First-principles data

gaseous GaBr, name: gallium monobromide
functional: ωB97M-V//ωB97X-D3(BJ)
vertical ionization energy: 9.61 eV

gaseous SnCl2Br2, name: dibromodichlorotin
functional: ωB97M-V//ωB97X-D3(BJ)
remark: not checked against measurements
vertical ionization energy: 11.18 eV
adiabatic ionization energy: 10.51 eV
EA_vert: 1.42 eV
AEA: 2.56 eV
vertical electron detachment energy of the anion: 3.63 eV

gaseous NH2F, name: fluoroamine
functional: B2GP-PLYP-D3(BJ)//ωB97X-D3(BJ)
vertical ionization energy: 11.49 eV

gaseous Mo(tBu)F5, name: (tert-butyl)pentafluoromolybdenum
functional: B2GP-PLYP-D3(BJ)//ωB97X-D3(BJ)
remark: not checked against measurements
vertical ionization energy: 10.24 eV
adiabatic ionisation energy (cation relaxes to weakly associated fragments): 7.41 eV
EA_vert: 2.76 eV
AEA: 3.34 eV
vertical electron detachment energy of the anion: 3.69 eV

gaseous RuHF2, name: difluorohydridoruthenium
functional: r²SCAN-D4//ωB97X-D3(BJ)
remark: not checked against measurements
vertical ionization energy: 10.42 eV
adiabatic ionization energy: 10.33 eV
EA_vert: 1.72 eV
AEA: 1.82 eV
vertical electron detachment energy of the anion: 1.95 eV

gaseous AlH2(NHtBu), name: (tert-butylamido)dihydridoaluminium
functional: ωB97M-V//ωB97X-D3(BJ)
vertical ionization energy: 8.89 eV

gaseous ZrH3, name: zirconium trihydride
functional: PBE0-D3(BJ)//ωB97X-D3(BJ)
remark: not checked against measurements
vertical ionization energy: 7.68 eV
adiabatic ionization energy: 7.46 eV
EA_vert: 0.61 eV

gaseous BClBr, name: bromochloroboron
functional: r²SCAN-D4//ωB97X-D3(BJ)
remark: not checked against measurements
vertical ionization energy: 8.71 eV
EA_vert: 0.52 eV
AEA: 1.25 eV
vertical electron detachment energy of the anion: 2.08 eV